crystal, space group, system, method, rigid separation energy (at a rigid opening of 2.2 Å) [J/m²], "rigid separation energy (rigidly separated, far apart) [J/m²]"
Al, Fm-3m, "cleavage through a sheet of interstitial F in the (111) plane, 3.63 F per nm² or 1 per 4 primitive cells of the plane, neutral cell, cut between atomic planes 2.30 Å apart", DFT (r2SCAN), 0.824, 0.972